LDA+U predicts that NaAlMo2O8 in P-3m1 (remark: doubtful) has a hole mass (harmonic mean over directions) of 2.505 m_e.
r²SCAN+rVV10 gives MgWO4 (magnesium tungsten oxide) in P21/c (remark: doubtful) a hole mass (harmonic mean over directions) of 3.486 m_e.
DFT (PBEsol) predicts that Rb2HfClBr5 in I4mm (remark: doubtful) has a hole mass (harmonic mean over directions) of 1.039 m_e.
DFT (PBEsol) gives Cs3RbPb4I12 (cesium rubidium lead iodide) in Pm a hole mass (harmonic mean over directions) of 0.787 m_e, a shear modulus (Hill average) of 6.38 GPa, a Young's modulus (Hill average) of 16.52 GPa, a highest zone-centre vibration of the computed cell of 116.5 cm⁻¹, an energy of mixing from CsPbI3 and RbPbI3 in the Pnma structure of -0.128 meV/atom and a Poisson's ratio (Hill average) of 0.293.
r2SCAN meta-GGA gives Cd4Zn3S7 (cadmium zinc sulfide) in R3m a hole mass (harmonic mean over directions) of 0.485 m_e.
r2SCAN meta-GGA gives Au2CdSiSeS2Te in Cm a hole mass (harmonic mean over directions) of 0.384 m_e, a highest zone-centre vibration of the computed cell of 471.8 cm⁻¹ and an energy of mixing from Au2CdSiS3Te and Au2CdSiSe3Te in the Cm structure of 1.327 meV/atom.
DFT (PBEsol) predicts that Cs2Rb2IBr3 in Cm has a hole mass (harmonic mean over directions) of 1.352 m_e, a shear modulus (Hill average) of 5.42 GPa, a Young's modulus (Hill average) of 14.12 GPa, a highest zone-centre vibration of the computed cell of 88.20 cm⁻¹, an energy of mixing from CsRbBr2 and CsRbI2 in the P-6m2 structure of 5.657 meV/atom and a Poisson's ratio (Hill average) of 0.303.
r²SCAN+rVV10+SOC gives RbCdP in P63/mmc a hole mass (harmonic mean over directions) of 0.135 m_e.